Computed values

At the HSE06@PBE level, MgPbSe2 (R-3m) shows a calculated band gap of 1.17 eV.
At the rigid-ion Morse (force field) level, STO (SrTiO3) (P4/mbm) shows a longitudinal speed of sound in a polycrystal of 7.676 km/s, a transverse speed of sound in a polycrystal of 4.368 km/s and an elastic Debye temperature of 630.2 K. Experimentally, SrTiO3 (Pm-3m) has a Debye temperature of 433 K (oxygen-deficient, n-type). Experimentally, SrTiO3 (perovskite, Pm-3m) has a transverse speed of sound of 4.778 km/s (298 K, Hill average of single-crystal elastic constants, ultrasonic pulse). Experimentally, SrTiO3 (perovskite, cubic, Pm-3m) has a longitudinal speed of sound of 8.029 km/s (298 K, Hill average of single-crystal constants, ultrasonic pulse).
According to SCAN, Mn on the Ni site (Mn_Ni) in Ti2Ni (Fm-3m) (1/8 substitution) has a density of states within about 0.4 eV of the Fermi level of 1.366 states/eV per atom.
At the SevenNet-0 (machine-learned potential) level, FeCr3Co2O8 (R-3m) (remark: not the ground state) shows a bulk modulus of 161 GPa.
According to PBE, the (010) surface of Zr2Ti2NbN5 (Immm) (4.4 Å film) (remark: doubtful: it includes the strain energy of another functional's geometry) has a surface energy of 1.20 J/m2.
At the SCAN level, GaYSc2N4 (Pmmm) shows a hole mass (harmonic mean over directions) of 0.397 m_e.
At the PBE level, InAlSc4N6 (Cmmm) shows a bulk modulus of 194 GPa.
At the PBE level, SrCu2N2 (P2/m) shows a density of states within about 0.2 eV of the Fermi level of 0.718 states/eV per atom.